Crystal & Symmetry & System & Method & Remark & Isotropic component of the ¹⁷⁷Hf hyperfine tensor [MHz] & Axial part (A∥ − A$_{iso}$)/2 of the ¹⁷⁷Hf hyperfine tensor [MHz] \\
\hline
monoclinic HfO2 & P21/c & Ta on Hf's site next to Y on Hf's site, charge -1, spin 1/2, about C1 symmetry, nucleus: Hf with 7 O at 2.01 to 2.28 Å, 3.4 Å from the atom with the most spin & HSE06 hybrid DFT & hardly checked against measurements for such a metal; the isotropic part lacks core polarization & 4.67 & 0.58 \\